PBEsol on r2SCAN+rVV10 geometries run on wurtzite Al0.67Sc0.33N(0001) capacitor with short-circuited Pt(111) electrodes, 8 cation planes thick, ordered alloy with zigzag chains of the rarer cation, fcc Pt strained to fit the film, abrupt single-domain model, with 1/3 N removed and 1/3 O added for each outermost cation at its top interface, polarized toward the top interface (remark: not checked against measurements; includes any change in the interface's reconstruction) finished: energy change from the stoichiometric interface (relative to N2 and O2 at 0 K, uncorrected) = -3.49 eV per N replaced